Computed values

Compound & System & Method & Remark & Result \\
\hline
reduced-density amorphous InGaZnO$_4$ (ρ = 5.53 g cm⁻³) & In atom (with a share of the trapped electrons; neighbours O at 2.12, 2.18, 2.25 and 2.41 Å; nearest metal In at 2.84 Å; 1.97 Å from the defect) at an O vacancy holding one H (charge -1; as H on metal; the missing O was bonded to 4 In; nearest metals In at 1.9 Å, In at 2.0 Å, In at 2.5 Å, In at 2.7 Å and Ga at 3.6 Å) & LAK ΔSCF on r²SCAN geometries & not checked against measurements; a learned potential made the glass; metals trap two of the electrons, and in HSE06 such forms are almost never as stable as charge +1; includes a lasting rearrangement of the glass; without the cell's charged background, about 0.2 eV higher per unit of positive charge & core-level In 3d binding-energy shift (relative to its element's mean in the defect-free film) -0.30 eV \\
dissociation of adsorbed NCCN into 2 adsorbed CN on Ir(111) & - & rev-vdW-DF2 & this method missed its lab check & activation barrier from the adsorbed reactant 0.80 eV \\
amorphous indium-zinc oxide (1:3 In:Zn) & O atom (neighbours Zn at 1.99 Å (which has 4 O), Zn at 2.04 Å (5 O), Zn at 2.05 Å (5 O), In at 2.14 Å (5 O); 3.56 Å from the defect) at an O vacancy (charge 0; the missing O was bonded to 2 In and 2 Zn; nearest metals In at 1.7 Å, Zn at 2.3 Å, In at 2.5 Å, Zn at 2.6 Å and Zn at 3.1 Å) & r²SCAN with a full core hole & such values missed their lab check; a learned potential made the glass; it may ionize in a larger cell; includes a lasting rearrangement of the glass & shift of the onset of the O K-edge absorption (relative to the same atom without the defect) -0.28 eV; shift of the centroid of the O K-edge absorption (relative to the same atom without the defect) 0.13 eV \\
gas-phase dissociative electron attachment e⁻ + HfCl4(NMe3) → HfCl4⁻ + NMe3 & - & ωB97M-V//ωB97X-D3(BJ) & not checked against measurements & thermochemical threshold energy at 0 K -0.07 eV \\
amorphous In-Zn oxide (In:Zn = 1:1) & In atom (with a share of the trapped electrons; neighbours O at 2.18, 2.21, 2.27, 2.35 and 2.41 Å; nearest metal Zn at 2.71 Å; 2.0 Å from the defect) at an O vacancy (charge 0; the missing O was bonded to 2 In and 3 Zn; nearest metals Zn at 1.7 Å, In at 2.0 Å, Zn at 2.2 Å, Zn at 2.6 Å and In at 2.6 Å) & r2SCAN & not checked against measurements; a learned potential made the glass; with the core hole its sign may differ & initial-state In 1s binding-energy shift (relative to its element's mean in the defect-free film) 0.27 eV; initial-state In 1s binding-energy shift (relative to the same atom without the defect) 0.15 eV \\
gaseous Ta(CH2Ph)Cl4 & name: (benzyl)tetrachlorotantalum & B2GP-PLYP-D3(BJ)//ωB97X-D3(BJ) & not checked against measurements & vertical ionization energy 8.89 eV; adiabatic ionization energy 8.22 eV; vertical electron affinity 1.83 eV; adiabatic electron affinity 2.10 eV; anion vertical detachment energy 2.31 eV \\
reaction Co(acac)* → Co* + acac* on Si-terminated CoSi2(111) & acac: acetylacetonate & RPBE//rev-vdW-DF2 & the barrier may be too low, as DFT didn't follow the whole path & activation barrier from the adsorbed reactant 0.36 eV \\
OH⁻ attack on a SiH$_2$F-GeH$_3$ cluster representing SiGe with Si–Ge bond rupture in aqueous medium & 3 extra explicit H2O, [etchant] = 1 M, associative pathway & DLPNO-CCSD(T)/CBS//B3LYP-D4 plus ωB97M-V/SMD solvation & this method missed its lab check; rough, as its top isn't a saddle; ωB97M-V's barriers for Ge and SiGe are far above those from measured etch rates & Gibbs energy barrier at 25 °C (largest rise from the reactants or any minimum reached first) 35.8 kJ/mol; log10 of the Eyring rate per bond in s⁻¹ (25 °C, 1 mol/L of etchant) 6.5 \\
SiO2 on the polar faces of GaN & Si atom (bonded to 4 O at 1.59 to 1.83 Å; 3.2 Å from the defect's centre; 3.9 Å into the amorphous SiO2 from the interface at the Ga face (0001) of GaN) at an O vacancy (charge +2; 3.6 Å into the amorphous SiO2 from the interface at the Ga face (0001) of GaN) in a stack & HSE06 ΔSCF & atoms' shifts narrowly missed their lab check; one small model of the interface; atoms move off their sites; the frozen core made Si's shifts 12% too large in test molecules & core-level Si 2p binding-energy shift (relative to the same atom without the defect) 2.13 eV \\
two-atom system of uncharged Al and Kr in free space & lowest electronic state found, head-on collision, vs. center-of-mass energy & scalar-relativistic Hartree-Fock & not checked against measurements & distance of closest approach (at 1 eV) 2.496 Å; distance of closest approach (at 3 eV) 2.061 Å; distance of closest approach (at 10 eV) 1.664 Å; distance of closest approach (at 30 eV) 1.347 Å; distance of closest approach (at 100 eV) 1.000 Å; distance of closest approach (at 300 eV) 0.724 Å \\
HfO$_2$ in the tetragonal P42/nmc phase with 12.5% titanium substitution on the cation sublattice & in-plane lattice fixed to the polar phase's (111) plane at -2% biaxial strain, most stable orientation of this phase, one Hf$_{28}$Ti$_4$O$_{64}$ special quasirandom structure & r²SCAN+rVV10 & not checked against measurements; the tetragonal cell is distorted, and is tetragonal only on average; the atoms moved further after the cell was relaxed, which leaves some stress & mean optical permittivity 4.90 \\
atomic N adsorbed on Si-terminated PtSi(011) (axes b < a < c) & - & r²SCAN+rVV10//rev-vdW-DF2 & the same calculation in rev-vdW-DF2 missed its lab check; the surface itself rearranges & formation energy (against NH3(g) and H2(g)) 1.56 eV \\
reaction CH$_2$FCN(g) + e⁻ → CH$_2$F⁺(g) + CN(g) + 2e⁻ & parent molecule: fluoroacetonitrile & PBE0-D3(BJ)//ωB97X-D3(BJ) & - & thermochemical threshold energy at 0 K 14.21 eV \\
cleavage of fluorine from surface-bound AlF$_2$, with AlF and F both staying adsorbed, on Al$_3$Ti(110) terminated by aluminum & - & RPBE//rev-vdW-DF2 & - & activation barrier from the adsorbed reactant 0.59 eV \\
180° ferroelectric domain wall parallel to (010) in the polar orthorhombic (Pca2_1) phase of HfO$_2$ & tetragonal pattern unchanged across the wall, polar layers lined up, nonpolar axes a and b strained by 0% and -3%, respectively & LDA on r²SCAN+rVV10 geometries & not checked against measurements & wall energy 537 mJ/m²; barrier for the whole wall to move one step (with oxygen staying in its cation tetrahedron) 73.3 mJ/m² \\
decomposition SiClF$_2$* → SiF$_2$* + Cl* over MnP-structured RhSi (011), Si termination, axes b < a < c & - & optB88-vdW//rev-vdW-DF2 & the same calculation in rev-vdW-DF2 missed its lab check; no saddle was found on the path & energy of the proposed path's top above the adsorbed reactant 0.00 eV \\
gaseous c-C4H7F & name: fluorocyclobutane & binary-encounter-Bethe (BEB) theory on Hartree-Fock orbitals with an ωB97M-V threshold & not checked against measurements & total electron-impact ionization cross section at 100 eV 10.3 Å²; total electron-impact ionization cross section at 200 eV 8.53 Å²; total electron-impact ionization cross section at 500 eV 5.16 Å²; total electron-impact ionization cross section at 1000 eV 3.16 Å² \\
pristine RuAl(110) & C atom (in C2H5N; bonded to 3 H and N) of reacted Ta(NMe2)5 (split into C8H24N4Ta (on Al and Ru), C2H5N (on Al and Ru) and H (on Ru)), surface concentration Γ = 1.00 nm⁻² & RPBE ΔSCF on r²SCAN+rVV10 geometries & not checked against measurements; other products may be lower & core-level C 1s binding-energy shift (relative to C bonded to 3 H and N in gaseous Ta(NMe2)5, after adding the adsorbate-free surface's work function) -0.21 eV \\
an extra Rh atom in amorphous W2N & relaxed from the largest voids, mean over sites & PBEsol on r²SCAN geometries & not checked against measurements; a learned potential made the glass; the glass settled further at some sites & solution energy (against bulk Rh) -0.28 eV \\
pristine GaSb(110) & surface Ga atom (bonded to 3 Sb; 0.8 Å below the surface's top heavy atom; one of 6 alike) & PBEsol ΔSCF on r²SCAN+rVV10 geometries & its calibration, in a metal, may not carry over; less sure, as electrons probably drifted into a level that the hole pulls down & core-level Ga 2p3/2 binding energy (from the vacuum level, calibrated to one measured line) 1121.60 eV \\
freestanding (101)-oriented rutile GeO$_2$ (P42/mnm) film 5 cation layers thick & no adsorbates & one-shot HSE06 on r²SCAN+rVV10 orbitals and geometries & this method missed its lab check; the k-mesh can miss a band edge & ionisation energy (from the bulk band edge, mean of both faces) 8.68 eV \\
acetic acid adsorbed on hydroxylated wurtzite ZnO(10-10), with 3.0 terminal OH, 3.0 bridging OH and 3.0 H2O per nm² & coverage 0.75 per nm², reacted: split into C2H3O2 (on Zn) and H (on O), 1 O-H bond opened & rev-vdW-DF2//r²SCAN+rVV10 & not checked against measurements; other products may be lower & reactive adsorption energy from the gas (negative if exothermic) -0.90 eV \\
rupture of the Si–Br bond of the post-halogen-etch silicon model cluster Si(SiH$_3$)$_3$–Br by HF(aq) & no further explicit waters, etchant at 1 mol/L, direct path with no adduct & r²SCAN-D4/SMD//B3LYP-D4 & this method missed its lab check & Gibbs energy of the reactant complex relative to the separated reactants (25 °C) 22.0 kJ/mol; Gibbs energy of the transition state relative to the separated reactants (Si-F forms, Si-Br breaks and H transfer, 25 °C) 144.2 kJ/mol; Gibbs energy of the product complex relative to the separated reactants (25 °C) 12.9 kJ/mol \\
two-atom system of uncharged As and Nb in free space & lowest state found, E(AB) − E(A) − E(B) & scalar-relativistic LDA & not checked against measurements & interaction energy (0.3 Å apart) 8549.8 eV; interaction energy (0.35 Å apart) 5750.4 eV; interaction energy (0.4 Å apart) 3975.5 eV; interaction energy (0.45 Å apart) 2860.2 eV; interaction energy (0.5 Å apart) 2112.2 eV; interaction energy (0.6 Å apart) 1115.6 eV \\